First-principles data

NiRu2Mo in P4/mmm, no. 123
functional: DFT-LDA
density of states within about 0.2 eV of the Fermi level: 0.704 states/eV per atom
mean Fermi velocity: 4.425 10⁵ m/s

hcp Ru in P63/mmc, +1% uniaxial strain along [1-100]
functional: MS2
density of states within about 0.2 eV of the Fermi level: 0.792 states/eV per atom
mean Fermi velocity: 6.518 10⁵ m/s